| Compound | Functional | Specific resistance γR [fΩ m²] |
|---|---|---|
| (10-13) grain boundary in Ru with S substituted at the small-volume site | LDA (CP2K, unrelaxed, basis: double-ζ polarised) | 0.5277 |
| (10-11) GB in Ru | LDA (SIESTA, unrelaxed, basis: double-ζ polarised, mesh ang: 28, transmission mesh ang: 130) | 0.2805 |
| Mo Σ3(110) twist GB with S_Mo (tight site) | LDA (SIESTA, unrelaxed, basis: double-ζ polarised) | 0.9652 |
| a Σ7(123) grain boundary in Cu with S for its roomy atom | LDA (CP2K, unrelaxed, minimal basis) | 0.6266 |
| C-doped Cu Σ11(113) grain boundary (interstitial site 1, 2-fold cell) | LDA (SIESTA, on a learned potential's structure, single-ζ) | 0.5439 |
| C-doped Ru (10-11) GB (interstitial site 2) | LDA (CP2K, unrelaxed, basis: double-ζ polarised) | 0.4735 |
| Σ13(134) grain boundary in copper with oxygen segregated to interstitial site 1 | LDA (SIESTA, on a learned potential's structure, single-ζ) | 0.5603 |
| W Σ3(111) grain boundary with S substituted at the tight site | LDA (CP2K, on a learned potential's structure) | 1.667 |
| Σ13(134) molybdenum grain boundary containing a monovacancy at the spacious site | LDA (SIESTA, unrelaxed, minimal basis) | 0.6054 |